Computed values

YAlC (Cmcm) / r2SCAN / photon-energy span of the hyperbolic band: 0.00 eV / chroma in the L*a*b* color space: 1 / CIE 1976 lightness (L*): 70 / red–green coordinate a*: 0.00 / CIELAB yellow-blue coordinate b*: 0.0 / lowest plasma energy E$_{p}$ over electric-field directions: 2.23 eV
monoclinic Mo$_{5}$Ti (C2/m, no. 12) / r2SCAN+D4 / photon-energy span of the hyperbolic band: 0.00 eV / chroma in the L*a*b* color space: 1 / CIE 1976 lightness (L*): 81 / red–green coordinate a*: 0.00 / CIELAB yellow-blue coordinate b*: -1 / lowest plasma energy E$_{p}$ over electric-field directions: 6.12 eV
orthorhombic Nb$_{3}$C$_{2}$ (Fddd, no. 70) / r2SCAN / photon-energy span of the hyperbolic band: 0.00 eV / chroma in the L*a*b* color space: 2 / CIE 1976 lightness (L*): 77.2 / red–green coordinate a*: 0.00 / CIELAB yellow-blue coordinate b*: 2 / lowest plasma energy E$_{p}$ over electric-field directions: 2.31 eV
orthorhombic Sc$_{2}$Si (Pnma, no. 62) / r2SCAN / photon-energy span of the hyperbolic band: 0.00 eV / chroma in the L*a*b* color space: 4 / CIE 1976 lightness (L*): 77 / red–green coordinate a*: -3 / CIELAB yellow-blue coordinate b*: 3 / lowest plasma energy E$_{p}$ over electric-field directions: 1.04 eV
HfTi2Sn (Cmcm) / r2SCAN / photon-energy span of the hyperbolic band: 0.00 eV / chroma in the L*a*b* color space: 4 / CIE 1976 lightness (L*): 76.5 / red–green coordinate a*: 0.00 / CIELAB yellow-blue coordinate b*: 4 / lowest plasma energy E$_{p}$ over electric-field directions: 1.22 eV
tetragonal Cu₂NdSi₂ (I4/mmm) / r2SCAN / photon-energy span of the hyperbolic band: 0.00 eV / chroma in the L*a*b* color space: 4 / CIE 1976 lightness (L*): 75 / red–green coordinate a*: 4 / CIELAB yellow-blue coordinate b*: 1 / lowest plasma energy E$_{p}$ over electric-field directions: 5.21 eV
InZr$_{3}$C$_{2}$ MAX phase / r2SCAN / photon-energy span of the hyperbolic band: 0.00 eV / chroma in the L*a*b* color space: 4 / CIE 1976 lightness (L*): 75.2 / red–green coordinate a*: -1 / CIELAB yellow-blue coordinate b*: 4 / lowest plasma energy E$_{p}$ over electric-field directions: 1.87 eV
orthorhombic lanthanum ditelluride (Pma2, no. 28) / r2SCAN / photon-energy span of the hyperbolic band: 0.00 eV / chroma in the L*a*b* color space: 5 / CIE 1976 lightness (L*): 64 / red–green coordinate a*: 4 / CIELAB yellow-blue coordinate b*: -2 / solar absorptance of a flat surface: 57 %
Pd13Te2 (P-1) / r2SCAN / photon-energy span of the hyperbolic band: 0.00 eV / chroma in the L*a*b* color space: 3.7 / CIE 1976 lightness (L*): 84 / red–green coordinate a*: 0.00 / CIELAB yellow-blue coordinate b*: 4 / lowest plasma energy E$_{p}$ over electric-field directions: 2.88 eV
cubic ZnNd$_{4}$Te$_{3}$ (Pm-3m, no. 221) / r2SCAN+rVV10 / photon-energy span of the hyperbolic band: 0.00 eV / chroma in the L*a*b* color space: 3 / CIE 1976 lightness (L*): 60 / red–green coordinate a*: 2 / CIELAB yellow-blue coordinate b*: 1.7 / lowest plasma energy E$_{p}$ over electric-field directions: 2.61 eV
monoclinic Al$_{7}$Co$_{2}$Fe$_{2}$ (C2/m, no. 12) / r2SCAN / photon-energy span of the hyperbolic band: 0.00 eV / chroma in the L*a*b* color space: 2 / CIE 1976 lightness (L*): 75 / red–green coordinate a*: 0.00 / CIELAB yellow-blue coordinate b*: 2 / lowest plasma energy E$_{p}$ over electric-field directions: 3.28 eV
triclinic LaC (P-1, no. 2) / r2SCAN / photon-energy span of the hyperbolic band: 0.00 eV / chroma in the L*a*b* color space: 21 / CIE 1976 lightness (L*): 72 / red–green coordinate a*: -1 / CIELAB yellow-blue coordinate b*: 21.3 / lowest plasma energy E$_{p}$ over electric-field directions: 2.39 eV